First-principles data

A sheet of Sb2Te5 in C2/m (2 layers) was studied in HSE06+D3(BJ), where its theoretical smallest direct gap equals 1.100 eV.
Within HSE06 hybrid DFT, the (100) surface of MgPb4S4Se in C2/m (11.8 Å film) is found to have a theoretical smallest direct gap of 1.847 eV.
The (110) surface of orthorhombic Ba2CdAsBi in Cmc21 (18.3 Å thick film) was studied in r2SCAN meta-GGA, where its theoretical smallest direct gap equals 0.613 eV.
hexagonal SrLiP in P63/mmc was studied in GGA-PBEsol, where its theoretical smallest direct gap equals 1.381 eV.
Within HISS, the (100) surface of orthorhombic In4GeS3 in Pmmn (5.5 Å thick film) is found to have a theoretical smallest direct gap of 1.279 eV.
Within vdW-DF2, the (11-20) surface of rhombohedral Hg2NaRbBr6 in R-3 (10.7 Å thick film) (remark: doubtful: the cells may differ in a second way, such as a distortion that only some of them made, so their differences needn't come from the stated change) is found to have a theoretical smallest direct gap of 2.441 eV.
Within DFT-LDA, the (010) surface of monoclinic monocalcium aluminate in P21/m (9.4 Å thick film) is found to have a theoretical smallest direct gap of 4.041 eV.
Within optPBE-vdW, the (11-20) surface of rhombohedral GaAuS2 in R-3m (5.4 Å thick film) (remark: doubtful: the cell's symmetry or starting geometry may have kept it from a lower structure) is found to have a theoretical smallest direct gap of 1.248 eV.
Within HSE06 hybrid DFT, the (100) surface of monoclinic GaIn4P2As3 in C2 (14.0 Å thick film) is found to have a theoretical smallest direct gap of 1.639 eV.
Within r2SCAN meta-GGA, the (100) surface of tetragonal MgRb2Cl2I2 in I4/mmm (10.2 Å thick film) is found to have a theoretical smallest direct gap of 3.996 eV.
The (010) surface of imiterite HgAg2S2 (3.9 Å thick film) was studied in HSE12s, where its theoretical smallest direct gap equals 2.498 eV.
cubic thallium(I) chloride in Fm-3m was studied in evGW0@r2SCAN, where its theoretical smallest direct gap equals 4.145 eV. Experimentally, TlCl (Pm-3m) has a smallest direct gap of 3.42 eV.
Within LAK, the (11-20) surface of trigonal NaKGe2As2 in P3m1 (7.6 Å thick film) is found to have a theoretical smallest direct gap of 0.896 eV.
Within HISS, hexagonal AgLiC2 in P-6m2 is found to have a theoretical smallest direct gap of 3.648 eV.
Within HSE06 hybrid DFT, the (10-10) surface of rhombohedral SnPb3S4 in R-3m (3.6 Å thick film) is found to have a theoretical smallest direct gap of 1.405 eV.
The (11-20) surface of KZnSb in P-6m2 (4.5 Å film) was studied in HSEsol, where its theoretical smallest direct gap equals 1.467 eV.